First-principles data

Calculations on dilute-limit Pt incorporation in Zr3C2 (R-3m, #166) with r²SCAN yield a solution energy of Pt of 0.10 eV, a solution enthalpy ΔH_sol of Pt at the solid solubility limit of 2.51 eV and a change in crystal volume on incorporating a single platinum impurity of 17.1 Å^3. Calculations on dilute-limit Pt incorporation in Nb5Si3 (I4/mcm, #140) with r²SCAN yield a solution energy of Pt of -1.48 eV, a solution enthalpy ΔH_sol of Pt at the solid solubility limit of 0.07 eV and a change in crystal volume on incorporating a single platinum impurity of 3.3 Å^3. With r²SCAN, we obtain for dilute-limit Pt incorporation in Nb3AlC (Cmcm, #63) a solution energy of Pt of -0.85 eV, a solution enthalpy ΔH_sol of Pt at the solid solubility limit of 1.34 eV and a change in crystal volume on incorporating a single platinum impurity of 0.9 Å^3. Calculations on dilute-limit Pt incorporation in tetragonal FeSi2 with r²SCAN yield a solution energy of Pt of 0.09 eV, a solution enthalpy ΔH_sol of Pt at the solid solubility limit of 1.38 eV and a change in crystal volume on incorporating a single platinum impurity of 5.0 Å^3. Calculations on a dilute Pt solute in V9Fe3Ga4 (Pm) with r²SCAN yield a solution energy of Pt of -1.50 eV, a solution enthalpy ΔH_sol of Pt at the solid solubility limit of 0.31 eV and a change in crystal volume on incorporating a single platinum impurity of 3.5 Å^3. Calculations on dilute-limit Pt incorporation in Co6Ge2Si (Amm2, #38) with r²SCAN yield a solution energy of Pt of -0.29 eV, a solution enthalpy ΔH_sol of Pt at the solid solubility limit of 0.54 eV and a change in crystal volume on incorporating a single platinum impurity of 6.5 Å^3. With r²SCAN, we obtain for a dilute Pt solute in V2FeB2 (P4/mbm) a solution energy of Pt of 0.34 eV, a solution enthalpy ΔH_sol of Pt at the solid solubility limit of 1.41 eV and a change in crystal volume on incorporating a single platinum impurity of 5.2 Å^3. Calculations on dilute-limit Pt incorporation in Zr3NbC4 (R-3m, #166) with r²SCAN yield a solution energy of Pt of 2.27 eV, a solution enthalpy ΔH_sol of Pt at the solid solubility limit of 3.13 eV and a change in crystal volume on incorporating a single platinum impurity of 16.5 Å^3. Calculations on a dilute Pt solute in Zr6C5 (C2/m) with r²SCAN yield a solution energy of Pt of 1.42 eV, a solution enthalpy ΔH_sol of Pt at the solid solubility limit of 3.61 eV and a change in crystal volume on incorporating a single platinum impurity of 16.4 Å^3. With r²SCAN, we obtain for dilute-limit Pt incorporation in CoIr3 (I4/mmm, #139) a solution energy of Pt of 0.00 eV, a solution enthalpy ΔH_sol of Pt at the solid solubility limit of 0.47 eV and a change in crystal volume on incorporating a single platinum impurity of 1.1 Å^3. With r²SCAN, we obtain for dilute-limit Pt incorporation in Ta3AlC (Cmcm, #63) a solution energy of Pt of -0.99 eV, a solution enthalpy ΔH_sol of Pt at the solid solubility limit of 1.46 eV and a change in crystal volume on incorporating a single platinum impurity of 1.3 Å^3. With r²SCAN, we obtain for dilute-limit Pt incorporation in Hf3AlC (Cmcm, #63) a solution energy of Pt of -2.30 eV, a solution enthalpy ΔH_sol of Pt at the solid solubility limit of 0.31 eV and a change in crystal volume on incorporating a single platinum impurity of -1.7 Å^3. With r²SCAN, we obtain for dilute-limit Pt incorporation in FeCo8 (I4/mmm, #139) a solution energy of Pt of -0.49 eV, a solution enthalpy ΔH_sol of Pt at the solid solubility limit of -0.02 eV and a change in crystal volume on incorporating a single platinum impurity of 4.7 Å^3. With r²SCAN, we obtain for a dilute Pt solute in ZrTi4N (C2/c) a solution energy of Pt of -1.95 eV, a solution enthalpy ΔH_sol of Pt at the solid solubility limit of 0.82 eV and a change in crystal volume on incorporating a single platinum impurity of -9.9 Å^3. Calculations on dilute-limit Pt incorporation in MoRu3 (P63/mmc, #194) with r²SCAN yield a solution energy of Pt of -0.90 eV, a solution enthalpy ΔH_sol of Pt at the solid solubility limit of -0.03 eV and a change in crystal volume on incorporating a single platinum impurity of 1.2 Å^3.